According to LAK ΔSCF on r²SCAN geometries, a Ga atom (with a share of the trapped electrons; neighbours O at 1.87, 1.90 and 1.97 Å; nearest metal Ga at 2.49 Å; 1.63 Å from the defect) at an O vacancy (charge 0; the missing O was bonded to 2 Ga; nearest metals Ga at 1.4 Å, Ga at 1.6 Å, Ga at 2.7 Å, Ga at 3.6 Å and Ga at 3.6 Å) in a-Ga2O3 (remark: not checked against measurements; a learned potential made the glass) has a Ga 2p BE shift vs. mean Ga BE of the defect-free film of -0.33 eV.